Calculated properties

- RuAl2 (Fddd), Nb substituting for Ru, 1 in 8: optPBE-vdW (remark: doubtful: the moment doesn't fit the electron count, so bands are partly filled on this k-mesh) computed E_gap (HOMO-LUMO) 0.000 eV